Calculated properties

alpha-cristobalite SiO2 (101) surface carrying 4.9 × 10¹⁴ single silanols/cm², band of the antisymmetric deformation of CH3 bonded to In (4 modes per cell) at the reacting site after the step Hf-O-H* + InMe3 → Hf-O-InMe2* + CH4 (earlier: HfCl4 binds at O-H and loses Cl as HCl, then H2O replaces the grafted group's Cl with OH, releasing HCl (three times)), cell area 1.6 nm² by rev-vdW-DF2 (remark: such values missed their lab check in r2SCAN+rVV10; the product may have lower forms) => harmonic vibrational frequency (intensity-weighted average) 1404 cm^-1